Calculated properties

crystal & space group & system & functional & remark & volume [Å³ per atom] \\
\hline
B4 C4 La1 & P-6m2, no. 187 & ε_biax = +2.4% in the (0001) plane & MS2 & - & 13.4 \\
Ta5Fe & P4/mmm & - & r²SCAN & - & 16.9 \\
Ag7 In1 & Fm-3m, no. 225 & - & MS1 & - & 17.5 \\
ordered W0.125Mo0.875 & Fm-3m, no. 225 & - & GGA-PBEsol & - & 15.6 \\
MnPd2In & Fm-3m & +1% biaxial strain in the (001) plane & SevenNet-l3i5 (machine-learned potential) & - & 16.5 \\
Cu4 In2 Sc1 Ti1 & I4mm, no. 107 & - & SevenNet-l3i5 (machine-learned potential) & - & 16.4 \\
Br6 Hg1 Sb1 Tl1 & P312, no. 149 & - & r²SCAN & - & 36.5 \\
Mn3 Pb1 & Pm-3m, no. 221 & - & TM & not the ground state & 15.6 \\
F8 Ga2 Ti1 & C2/m, no. 12 & - & PET-MAD-S 1.6 (machine-learned potential) & - & 13.3 \\
Cu6InSn & P-6m2 & +1.5% biaxial strain in the (0001) plane & r²SCAN & - & 14.2 \\
Hf6 Ru1 Se1 Te1 & P-6, no. 174 & - & HSE & - & 20.1 \\
V6CrGe & Pm-3 & -1.2% uniaxial strain along [001] & r²SCAN & - & 13.0 \\